Computed values

| compound | space group | method | E$_{form}$ [eV atom⁻¹] |
|---|---|---|---|
| MnCo5 | P4/mmm | r2SCAN | -0.07 |
| Sr5ZrTi4O15 | Cmmm | r2SCAN | -3.46 |